DFT results

monoclinic C8H10Cl2MnN4O2 [C2/c]; r²SCAN+rVV10; electron mass (along b) 4.0 m_e; electron mass (at 19° from the normal to the ab plane) 7.0 m_e; electron mass (at 19° from a) 39 m_e
orthorhombic EuAlF5 [Immm]; r²SCAN; electron mass (along b) 0.53 m_e; electron mass (along a) 0.56 m_e; electron mass (along c) 0.60 m_e